Simulation summary

formula & space group & theory & shear modulus of elasticity [GPa] & Young's modulus [GPa] \\
\hline
CsAu & Pm-3m & r²SCAN+rVV10 & 9 & 23 \\
TlPaSe3 & Pm-3m & r²SCAN+rVV10 & 25 & 66 \\
UO₂F & P2₁/m, monoclinic & r²SCAN+rVV10 & 47 & 128 \\
ZrW2 & Fd-3m & r²SCAN & 93 & 245 \\
LuFe₂Si₂ & I4/mmm, tetragonal & GGA-PBE & 71.3 & 185 \\
Ni₅CuGa₂Al₂ & R-3m, rhombohedral & r²SCAN & 46 & 127 \\
EuBeSi₂N₄ & P-62c, hexagonal & r²SCAN & 109 & 273 \\
LiYSi & P-62m & r²SCAN & 51.7 & 122 \\
Hf₂Ag₇ & I4/mmm, tetragonal & r²SCAN & 37 & 100 \\
WOF₄ & I4, tetragonal & r²SCAN+rVV10 & 18 & 43 \\
SnP₃ & R-3m, rhombohedral & r²SCAN+rVV10 & 31 & 77 \\
HoAu₃ & I4/mmm, tetragonal & GGA-PBE & 23.2 & 65 \\